DFT results

Q: What does optB88-vdW on rev-vdW-DF2 geometries give for an ordered monolayer of the phosphonic acid C18H39O3P (R-PO(OH)2 → RPO3* + H2, R = octadecyl) on bare (110)-oriented molybdenum surface (packing density 3.58 molecules/nm², 1 per supercell) (remark: not checked against measurements)?
A: The reaction energy per molecule (from the uncoated surface and the gas, negative if favourable) is -5.51 eV.

Task: estimate the BEEF-vdW on rev-vdW-DF2 geometries result for an ordered monolayer of the thiol C10H5F17S (R-SH → RS* + H*, R = 1H,1H,2H,2H-perfluorodecyl, H* on a surface anion) on bare wurtzite ZnO(10-10) (2.98 molecules per nm², 1 per cell) (remark: not checked against measurements).
Answer: reaction energy per molecule (from the uncoated surface and the gas, negative if favourable) -2.60 eV

Q: What does r²SCAN+rVV10 on rev-vdW-DF2 geometries give for an ordered monolayer of the thiol C7H8S (R-SH → RS* + H*, R = benzyl, H* on a surface anion) on bare ($\bar{1}$11)-oriented monoclinic HfO$_{2}$ surface (packing density 4.58 molecules/nm², 2 per supercell) (remark: not checked against measurements; protons moved, so the layer isn't quite the equation's product)?
A: The reaction energy per molecule (from the uncoated surface and the gas, negative if favourable) is -1.72 eV.

Q: What does optB88-vdW on rev-vdW-DF2 geometries give for an ordered monolayer of the carboxylic acid C13H10O2 (R-COOH → RCOO* + H*, R = biphenyl-4-yl, H* on a surface anion) on clean Cu$_{2}$O(111) surface (packing density 4.84 molecules/nm², 3 per supercell) (remark: not checked against measurements; a non-stoichiometric surface may be more stable; not every molecule is bonded to the surface; protons moved, so the layer isn't quite the equation's product; includes a rearrangement of the surface)?
A: The reaction energy per molecule (from the uncoated surface and the gas, negative if favourable) is -2.29 eV.

Q: What does optB88-vdW on rev-vdW-DF2 geometries give for an ordered monolayer of the phosphonic acid C18H39O3P (R-PO(OH)2 → RPO3* + H2, R = octadecyl) on bare (110)-oriented tungsten surface (packing density 4.72 molecules/nm², 1 per supercell) (remark: not checked against measurements)?
A: The reaction energy per molecule (from the uncoated surface and the gas, negative if favourable) is -5.63 eV.

Q: What does BEEF-vdW on rev-vdW-DF2 geometries give for an ordered monolayer of the alcohol C12H26O (R-OH → RO* + H*, R = dodecyl, H* on a surface anion) on bare anatase TiO2(101) (5.17 molecules per nm², 2 per cell) (remark: not checked against measurements; protons moved, so the layer isn't quite the equation's product)?
A: The reaction energy per molecule (from the uncoated surface and the gas, negative if favourable) is -1.38 eV.

Q: What does BEEF-vdW on rev-vdW-DF2 geometries give for an ordered monolayer of the amine C4H11N (R-NH2 → RNH2*, R = butyl) on bare (111)-oriented copper surface (packing density 4.55 molecules/nm², 1 per supercell) (remark: not checked against measurements)?
A: The reaction energy per molecule (from the uncoated surface and the gas, negative if favourable) is -0.54 eV and the work function of the uncoated surface is 4.98 eV.

Q: What does r²SCAN+rVV10 on rev-vdW-DF2 geometries give for an ordered monolayer of the phosphonic acid C18H39O3P (R-PO(OH)2 → RPO3H* + ½ H2, R = octadecyl) on bare (110)-oriented tantalum surface (packing density 4.35 molecules/nm², 1 per supercell) (remark: not checked against measurements)?
A: The reaction energy per molecule (from the uncoated surface and the gas, negative if favourable) is -4.68 eV and the work function of the uncoated surface is 5.01 eV.

Task: estimate the rev-vdW-DF2 result for an ordered monolayer of the amine C4H11N (R-NH2 → RNH2*, R = butyl) on alpha-phase Al$_{2}$O$_{3}$ with a clean exposed (0001) plane (packing density 2.56 molecules/nm², 1 per supercell) (remark: not checked against measurements).
Answer: reaction energy per molecule (from the uncoated surface and the gas, negative if favourable) -2.23 eV and reaction energy per area (from the uncoated surface and the gas, negative if favourable) -5.7 eV/nm²

Q: What does rev-vdW-DF2 give for an ordered monolayer of the alkene C8H8 (Ge-H* + R-CH=CH2 → Ge-CH2CH2R*, R = phenyl) on Ge(100)-(2×1), with one H on each dimer atom (3.13 molecules per nm², 2 per cell) (remark: not checked against measurements)?
A: The reaction energy per molecule (from the uncoated surface and the gas, negative if favourable) is -1.47 eV and the reaction energy per area (from the uncoated surface and the gas, negative if favourable) is -4.6 eV/nm².

Q: What does rev-vdW-DF2 give for an ordered monolayer of the thiol C18H38S (R-SH → RS* + H*, R = octadecyl, H* on a surface anion) on clean AlN(10$\bar{1}$0) surface (packing density 2.59 molecules/nm², 2 per supercell) (remark: not checked against measurements)?
A: The reaction energy per molecule (from the uncoated surface and the gas, negative if favourable) is -4.45 eV and the reaction energy per area (from the uncoated surface and the gas, negative if favourable) is -11.5 eV/nm².

Q: What does BEEF-vdW on rev-vdW-DF2 geometries give for an ordered monolayer of the silanetriol C12H12O3Si (O-H* + R-Si(OH)3 → O-Si(OH)2R* + H2O, R = biphenyl-4-yl) on SiO$_{2}$(0001) (α-quartz, 9.7 geminal SiOH/nm²) (packing density 4.87 molecules/nm², 2 per supercell) (remark: not checked against measurements; the silanes aren't cross-linked; includes a rearrangement of the surface)?
A: The reaction energy per molecule (from the uncoated surface and the gas, negative if favourable) is -0.13 eV.

Task: estimate the r²SCAN+rVV10 on rev-vdW-DF2 geometries result for an ordered monolayer of the alkyne C8H6 (R-C≡CH → RCC* + ½ H2, R = phenyl) on bare Ru(0001) (4.54 molecules per nm², 2 per cell) (remark: not checked against measurements).
Answer: reaction energy per molecule (from the uncoated surface and the gas, negative if favourable) -3.00 eV and work function of the uncoated surface 5.16 eV

Q: What does r²SCAN+rVV10 on rev-vdW-DF2 geometries give for an ordered monolayer of the carboxylic acid C12H24O2 (R-COOH → RCOO* + ½ H2, R = undecyl) on bare (0001)-oriented cobalt surface (packing density 5.44 molecules/nm², 2 per supercell) (remark: not checked against measurements)?
A: The reaction energy per molecule (from the uncoated surface and the gas, negative if favourable) is -1.94 eV and the work function of the uncoated surface is 5.12 eV.

Q: What does r²SCAN+rVV10 on rev-vdW-DF2 geometries give for an ordered monolayer of the sulfonic acid C10H5F17O3S (R-SO3H → RSO3* + H*, R = 1H,1H,2H,2H-perfluorodecyl, H* on a surface anion) on bare monoclinic WO3(001) (1.84 molecules per nm², 1 per cell) (remark: not checked against measurements; protons moved, so the layer isn't quite the equation's product)?
A: The reaction energy per molecule (from the uncoated surface and the gas, negative if favourable) is -2.24 eV.

Q: What does optB88-vdW on rev-vdW-DF2 geometries give for an ordered monolayer of the alkyne C8H6 (Si-H* + R-C≡CH → Si-CH=CHR*, R = phenyl) on H-passivated Si(111) surface with one H per top-layer Si (packing density 3.13 molecules/nm², 2 per supercell) (remark: not checked against measurements)?
A: The reaction energy per molecule (from the uncoated surface and the gas, negative if favourable) is -2.45 eV.

Task: estimate the rev-vdW-DF2 result for an ordered monolayer of the phosphonic acid C4H11O3P (R-PO(OH)2 → RPO3H* + ½ H2, R = butyl) on bare Au(111) (4.58 molecules per nm², 1 per cell) (remark: not checked against measurements; without the herringbone reconstruction).
Answer: reaction energy per molecule (from the uncoated surface and the gas, negative if favourable) -0.69 eV, reaction energy per area (from the uncoated surface and the gas, negative if favourable) -3.2 eV/nm² and work function of the uncoated surface 5.44 eV